{"compound": "CaZn2P2", "space_group": "P-3m1", "method": "revPBE", "conduction-band effective mass [m₀]": 0.34}
{"compound": "Ga3AlSb4", "space_group": "P-43m", "method": "DFT-LDA", "remark": "doubtful", "conduction-band effective mass [m₀]": 0.03}
{"compound": "orthorhombic MgZnSSe", "space_group": "Pmm2", "system": "+2.4% (010) biaxial strain, out-of-plane dimension fixed", "method": "GLLB-SC", "conduction-band effective mass [m₀]": 0.22}
{"compound": "α-GeTe", "system": "(0001) biaxial strain, ε = -0.8%", "method": "GGA-PBEsol", "conduction-band effective mass [m₀]": 0.09}